DFT results

1. Ca6GaN5 (P63/mcm): r²SCAN + SOC (remark: The undoped crystal's own electrons and holes change the coefficient by 10 μV/K or more up to 10¹⁹ per cm³ at 900 K, and the second set's often at heavier doping and lower temperature too. Those values, of which some even have their sign reversed, hang on the gap, and on giving electrons and holes the same relaxation time. r2SCAN usually makes a gap too narrow. HSE06 gives these bands a gap of 1.63 eV) number density of carriers of each sign without doping at 600 K 5.2e+15 cm^-3, number density of carriers of each sign without doping at 900 K 3.4e+17 cm^-3
2. BaSr2Te3 (P-3m1): r²SCAN + SOC number density of carriers of each sign without doping at 900 K 1.5e+15 cm^-3
3. YIrSi3 (I4mm): HSE06 + SOC number density of carriers of each sign without doping at room temperature 3.3e+21 cm^-3, number density of carriers of each sign without doping at 600 K 3.3e+21 cm^-3, number density of carriers of each sign without doping at 900 K 3.3e+21 cm^-3
4. rhombohedral ScYN2 (No. 166): HSE06 + SOC number density of carriers of each sign without doping at 600 K 4.9e+15 cm^-3, number density of carriers of each sign without doping at 900 K 2.1e+17 cm^-3
5. trigonal Ba3Te2Se (No. 164): r²SCAN + SOC number density of carriers of each sign without doping at 900 K 1.8e+15 cm^-3
6. MgHfN2 (I41/amd): HSE06 + SOC number density of carriers of each sign without doping at 900 K 9.2e+14 cm^-3
7. triclinic ordered CuIn0.5Al0.5Se0.5S1.5 (No. 1): r²SCAN + SOC (remark: The undoped crystal's own electrons and holes change the coefficient by 10 μV/K or more up to 10¹⁸ per cm³ at 900 K, and the second set's often at heavier doping and lower temperature too. Those values hang on the gap, and on giving electrons and holes the same relaxation time. r2SCAN usually makes a gap too narrow. HSE06 gives these bands a gap of 1.87 eV) number density of carriers of each sign without doping at 600 K 2e+15 cm^-3, number density of carriers of each sign without doping at 900 K 1.2e+17 cm^-3
8. rhombohedral Al4CdSb4S (No. 160): HSE06 + SOC number density of carriers of each sign without doping at 600 K 1.9e+14 cm^-3, number density of carriers of each sign without doping at 900 K 1.6e+16 cm^-3
9. monoclinic AlCdAgTe3 (No. 8): r²SCAN + SOC (remark: The undoped crystal's own electrons and holes change the coefficient by 10 μV/K or more up to 10¹⁸ per cm³ at 900 K, and the second set's often at heavier doping and lower temperature too. Those values hang on the gap, and on giving electrons and holes the same relaxation time. r2SCAN usually makes a gap too narrow. HSE06 gives these bands a gap of 1.22 eV) number density of carriers of each sign without doping at 600 K 3.5e+15 cm^-3, number density of carriers of each sign without doping at 900 K 1.4e+17 cm^-3
10. skutterudite IrSb3: r²SCAN + SOC (remark: The undoped crystal's own electrons and holes change the coefficient by 10 μV/K or more up to 10¹⁸ per cm³ at 600 K and up to 10¹⁸ at 900 K, and the second set's often at heavier doping and lower temperature too. Those values hang on the gap, and on giving electrons and holes the same relaxation time. HSE06 gives these bands a gap of 0.70 eV) number density of carriers of each sign without doping at room temperature 1.1e+15 cm^-3, number density of carriers of each sign without doping at 600 K 1.6e+17 cm^-3, number density of carriers of each sign without doping at 900 K 1.6e+18 cm^-3
11. orthorhombic Cd2OS (No. 36): r²SCAN + SOC (remark: The undoped crystal's own electrons and holes change the coefficient by 10 μV/K or more up to 10¹⁸ per cm³ at 600 K and up to 10¹⁹ at 900 K, and the second set's often at heavier doping and lower temperature too. Those values, of which some even have their sign reversed, hang on the gap, and on giving electrons and holes the same relaxation time. r2SCAN usually makes a gap too narrow. HSE06 gives these bands a gap of 1.06 eV) number density of carriers of each sign without doping at room temperature 1e+15 cm^-3, number density of carriers of each sign without doping at 600 K 3.2e+17 cm^-3, number density of carriers of each sign without doping at 900 K 2.7e+18 cm^-3
12. monoclinic ordered Bi2Te2.5Se0.5 (No. 12): HSE06 + SOC number density of carriers of each sign without doping at room temperature 1.4e+20 cm^-3, number density of carriers of each sign without doping at 600 K 1.9e+20 cm^-3, number density of carriers of each sign without doping at 900 K 2.6e+20 cm^-3
13. hexagonal AuK5As2 (No. 194): HSE06 + SOC number density of carriers of each sign without doping at 600 K 6.3e+15 cm^-3, number density of carriers of each sign without doping at 900 K 2.9e+17 cm^-3
14. hexagonal CuDyGe (No. 186): HSE06 hybrid DFT number density of carriers of each sign without doping at room temperature 5.2e+20 cm^-3, number density of carriers of each sign without doping at 600 K 5.6e+20 cm^-3, number density of carriers of each sign without doping at 900 K 6.2e+20 cm^-3
15. triclinic Ag5AsSe4 (No. 1): HSE06 + SOC number density of carriers of each sign without doping at 900 K 9e+15 cm^-3
16. Li3PrSb2 (P-3m1): HSE06 hybrid DFT number density of carriers of each sign without doping at room temperature 2e+18 cm^-3, number density of carriers of each sign without doping at 600 K 1.2e+19 cm^-3, number density of carriers of each sign without doping at 900 K 3e+19 cm^-3
17. monoclinic CdCu2GeTe2S2 (No. 5): r²SCAN + SOC (remark: The undoped crystal's own electrons and holes change the coefficient by 10 μV/K or more up to 10¹⁸ per cm³ at 600 K and up to 10¹⁹ at 900 K, and the second set's often at heavier doping and lower temperature too. Those values, of which some even have their sign reversed, hang on the gap, and on giving electrons and holes the same relaxation time. r2SCAN usually makes a gap too narrow. HSE06 gives these bands a gap of 0.97 eV) number density of carriers of each sign without doping at room temperature 2.7e+15 cm^-3, number density of carriers of each sign without doping at 600 K 3.8e+17 cm^-3, number density of carriers of each sign without doping at 900 K 3.6e+18 cm^-3
18. orthorhombic AlAgO2: r²SCAN + SOC (remark: The undoped crystal's own electrons and holes change the coefficient by 10 μV/K or more up to 10¹⁸ per cm³ at 900 K, and the second set's often at heavier doping and lower temperature too. Those values hang on the gap, and on giving electrons and holes the same relaxation time. r2SCAN usually makes a gap too narrow. HSE06 gives these bands a gap of 2.35 eV) number density of carriers of each sign without doping at 900 K 1.1e+17 cm^-3
19. open-framework Si (Si24) (Cmcm): HSE06 + SOC number density of carriers of each sign without doping at 600 K 2.2e+15 cm^-3, number density of carriers of each sign without doping at 900 K 1.1e+17 cm^-3
20. Ca2GaGeN (P21/m): r²SCAN + SOC (remark: The undoped crystal's own electrons and holes change the coefficient by 10 μV/K or more up to 10¹⁹ per cm³ at 300 K, up to 10¹⁹ at 600 K and up to 10²⁰ at 900 K, and the second set's often at heavier doping and lower temperature too. Those values hang on the gap, and on giving electrons and holes the same relaxation time. r2SCAN usually makes a gap too narrow. HSE06 gives these bands a gap of 0.42 eV) number density of carriers of each sign without doping at room temperature 2.5e+18 cm^-3, number density of carriers of each sign without doping at 600 K 2e+19 cm^-3, number density of carriers of each sign without doping at 900 K 5.2e+19 cm^-3
21. cubic ordered In0.875Ga0.125P (No. 216): r²SCAN + SOC (remark: The undoped crystal's own electrons and holes change the coefficient by 10 μV/K or more up to 10¹⁸ per cm³ at 900 K, and the second set's often at heavier doping and lower temperature too. Those values hang on the gap, and on giving electrons and holes the same relaxation time. r2SCAN usually makes a gap too narrow. HSE06 gives these bands a gap of 1.42 eV) number density of carriers of each sign without doping at 600 K 7.4e+14 cm^-3, number density of carriers of each sign without doping at 900 K 4.1e+16 cm^-3
22. chalcopyrite InCuS2 (No. 122): r²SCAN + SOC (remark: The undoped crystal's own electrons and holes change the coefficient by 10 μV/K or more up to 10¹⁹ per cm³ at 600 K and up to 10²⁰ at 900 K, and the second set's often at heavier doping and lower temperature too. Those values, of which some even have their sign reversed, hang on the gap, and on giving electrons and holes the same relaxation time. r2SCAN usually makes a gap too narrow. HSE06 gives these bands a gap of 1.19 eV) number density of carriers of each sign without doping at room temperature 8e+15 cm^-3, number density of carriers of each sign without doping at 600 K 7.8e+17 cm^-3, number density of carriers of each sign without doping at 900 K 4.8e+18 cm^-3
23. trigonal Bi2Pb2Se5 (No. 164): r²SCAN + SOC (remark: The undoped crystal's own electrons and holes change the coefficient by 10 μV/K or more up to 10¹⁸ per cm³ at 300 K, up to 10¹⁹ at 600 K and up to 10²⁰ at 900 K, and the second set's often at heavier doping and lower temperature too. Those values hang on the gap, and on giving electrons and holes the same relaxation time. r2SCAN usually makes a gap too narrow. HSE06 gives these bands a gap of 0.30 eV) number density of carriers of each sign without doping at room temperature 8.8e+16 cm^-3, number density of carriers of each sign without doping at 600 K 2.7e+18 cm^-3, number density of carriers of each sign without doping at 900 K 1.4e+19 cm^-3
24. orthorhombic MgBa2AsP (No. 36): HSE06 + SOC number density of carriers of each sign without doping at 900 K 1.3e+16 cm^-3